{"compound": "monoclinic Zr2MoWO10 (zirconium molybdenum tungsten oxide)", "space_group": "Cm, no. 8", "method": "r2SCAN", "remark": "doubtful: the cell and its end members may not have kept one structure", "energy of mixing from ZrMoO5 and ZrWO5 in the Pm structure [meV/atom]": 1.245}